{"formula": "Ru₂Rh", "sg": "C2/c", "case": "-1.2% uniaxial strain along [001]", "xc": "PET-OMat-S (machine-learned potential)", "V/N [Å3/atom]": 13.8}
{"formula": "Ga₃Al₄NAs₆", "sg": "R3m", "xc": "PET-OMAD-S+D3(BJ) (machine-learned potential)", "remark": "without LO-TO splitting", "maximum zone-center phonon frequency (no LO-TO splitting) [cm⁻¹]": 589}
{"formula": "ordered In₀.₃₇₅Ga₀.₃₇₅Al₀.₂₅As", "sg": "P3m1", "xc": "PET-OMat-S (machine-learned potential)", "heat of formation [eV atom⁻¹]": -0.30}
{"formula": "chalcopyrite CuGaS2", "sg": "I-42d", "xc": "PET-MAD-S 1.6 (machine-learned potential)", "heat of formation [eV atom⁻¹]": -0.74}